First-principles data

Formula & Symmetry & Theory & Magnetic moment [Bohr magnetons per atom] & observed \\
\hline
B2Ir3Nd & P6/mmm & DFT-PBEsol & 0.56 & - \\
Cu3Au-type MnPt3 & - & BLYP & 1.08 & saturation moment per atom = 1.03 μB (Cu3Au type, 77 K) \\